Simulation summary

formula; space group; system; theory; remark; result
ScMnSi; -; (100)-oriented slab, with a thickness of about 8 Å, orientation given in the ordered crystal's own axes; HSE; -; "near-Fermi-level density of states (DOS, window half-width ≈ 0.2 eV) 0.417 states/eV per atom; spin polarization around the Fermi energy 0.52 %; largest local spin magnetic moment μ_spin 3.641 μB"
V5W4Cr; P4/mmm; -; r²SCAN; -; near-Fermi-level density of states (DOS, window half-width ≈ 0.2 eV) 0.856 states/eV per atom
Fe3Ni5 (11-20); R3m; d_slab = 4.9 Å; GGA-PBEsol; -; "near-Fermi-level density of states (DOS, window half-width ≈ 0.2 eV) 1.414 states/eV per atom; spin polarization around the Fermi energy -70.24 %; largest local spin magnetic moment μ_spin 2.956 μB"
Ti3Mo2Pt (110); P4/mmm; d_slab = 8.9 Å; r2SCAN+SOC; -; near-Fermi-level density of states (DOS, window half-width ≈ 0.2 eV) 1.029 states/eV per atom
HfPd2Au6; -; (100) film, about 12 Å thick (on the ordered crystal's own axes), with Hg for the outermost Au; r²SCAN; -; near-Fermi-level density of states (DOS, window half-width ≈ 0.2 eV) 0.351 states/eV per atom
CuAl8; -; (100)-oriented slab, film thickness ~8 Å, {110}-oriented with respect to the parent cubic axes; HSE; -; near-Fermi-level density of states (DOS, window half-width ≈ 0.2 eV) 0.262 states/eV per atom
Hf2TaIr (110); P4/mmm; d_slab = 4.6 Å; HSEsol; -; near-Fermi-level density of states (DOS, window half-width ≈ 0.2 eV) 0.570 states/eV per atom
ScAuAg; P4/nmm; (100) surface, 7.0 Å film; GGA-PBEsol; -; near-Fermi-level density of states (DOS, window half-width ≈ 0.2 eV) 0.594 states/eV per atom
Ba2CuO4 (001); I4/mmm; d_slab = 6.4 Å; mBEEF; -; near-Fermi-level density of states (DOS, window half-width ≈ 0.2 eV) 0.642 states/eV per atom
CoPtCu (100); I4mm; d_slab = 4.0 Å; r²SCAN; -; "near-Fermi-level density of states (DOS, window half-width ≈ 0.2 eV) 0.628 states/eV per atom; spin polarization around the Fermi energy -42.36 %; largest local spin magnetic moment μ_spin 2.233 μB"
barium disilicide (010); C2/m; d_slab = 8.3 Å; r²SCAN; -; near-Fermi-level density of states (DOS, window half-width ≈ 0.2 eV) 0.454 states/eV per atom
Ta2W; -; (001) film, about 10 Å thick, with Ti for the outermost Ta; GGA-PBEsol; -; near-Fermi-level density of states (DOS, window half-width ≈ 0.2 eV) 0.855 states/eV per atom
W7Ag (010); Cmmm; d_slab = 4.4 Å; HSE; -; near-Fermi-level density of states (DOS, window half-width ≈ 0.2 eV) 0.550 states/eV per atom
L21 TiMn2Ge; -; -; GGA-PBEsol; -; "near-Fermi-level density of states (DOS, window half-width ≈ 0.2 eV) 0.782 states/eV per atom; average band velocity magnitude at E_F 2.186 10⁵ m/s; spin polarization around the Fermi energy -89.27 %; largest local spin magnetic moment μ_spin 1.162 μB"
Pt2B (010); Pnnm; d_slab = 8.4 Å; HSE; doubtful; near-Fermi-level density of states (DOS, window half-width ≈ 0.2 eV) 0.201 states/eV per atom
BaMgAg; I4/mmm; -; N12; -; near-Fermi-level density of states (DOS, window half-width ≈ 0.2 eV) 0.800 states/eV per atom
Ca2Pt2GaSn3 (010); Cm; d_slab = 10.9 Å; optPBE-vdW; -; near-Fermi-level density of states (DOS, window half-width ≈ 0.2 eV) 0.378 states/eV per atom
Rh8In; I4/mmm; -; r²SCAN; -; near-Fermi-level density of states (DOS, window half-width ≈ 0.2 eV) 1.557 states/eV per atom
Ti2WMoC4; C2/m; -; r²SCAN; -; near-Fermi-level density of states (DOS, window half-width ≈ 0.2 eV) 0.313 states/eV per atom
TiNbMnRu; -; (110) film, about 9 Å thick, with Re for the outermost Mn; r²SCAN; -; near-Fermi-level density of states (DOS, window half-width ≈ 0.2 eV) 0.677 states/eV per atom
ScRu2Bi; -; (110)-oriented slab, approx. thickness 9 Å, Cu instead of the outermost Ru; GGA-PBEsol; -; near-Fermi-level density of states (DOS, window half-width ≈ 0.2 eV) 0.394 states/eV per atom
ZrNb2C3; Immm; (010) surface, 4.5 Å film; v2-sregTM; -; near-Fermi-level density of states (DOS, window half-width ≈ 0.2 eV) 0.411 states/eV per atom
LaYPdCu (110); F-43m; d_slab = 7.5 Å; GGA-PBEsol; doubtful; near-Fermi-level density of states (DOS, window half-width ≈ 0.2 eV) 0.832 states/eV per atom
ZrTi3Ge2; I4mm; (100) surface, 7.4 Å film; GGA-PBEsol; -; near-Fermi-level density of states (DOS, window half-width ≈ 0.2 eV) 1.443 states/eV per atom
Nb3W2Mo3; P-1; -; r²SCAN; -; near-Fermi-level density of states (DOS, window half-width ≈ 0.2 eV) 0.449 states/eV per atom
GdGa2; P6/mmm; (11-20) surface, 8.4 Å film; r²SCAN; -; "near-Fermi-level density of states (DOS, window half-width ≈ 0.2 eV) 0.696 states/eV per atom; spin polarization around the Fermi energy -10.69 %; largest local spin magnetic moment μ_spin 6.927 μB"
HfZrCoAs; -; (100)-oriented slab, with a thickness of about 10 Å, orientation given in the ordered crystal's own axes; optPBE-vdW; -; near-Fermi-level density of states (DOS, window half-width ≈ 0.2 eV) 0.772 states/eV per atom
Co2NiTe6; P-31m; sheet, 2 layers; MS1; -; near-Fermi-level density of states (DOS, window half-width ≈ 0.2 eV) 0.326 states/eV per atom
Zr6CN2; P-31m; (10-10) surface, 4.9 Å film; GGA-PBEsol; -; near-Fermi-level density of states (DOS, window half-width ≈ 0.2 eV) 0.900 states/eV per atom
BaPdInGa; R3m; -; HSE; -; "near-Fermi-level density of states (DOS, window half-width ≈ 0.2 eV) 0.623 states/eV per atom; average band velocity magnitude at E_F 5.054 10⁵ m/s"
Al5Si (10-10); P-62m; d_slab = 4.2 Å; r2SCAN+rVV10; doubtful; near-Fermi-level density of states (DOS, window half-width ≈ 0.2 eV) 0.471 states/eV per atom
ZrCrB (001); P4/nmm; d_slab = 13.4 Å; r²SCAN; -; near-Fermi-level density of states (DOS, window half-width ≈ 0.2 eV) 0.614 states/eV per atom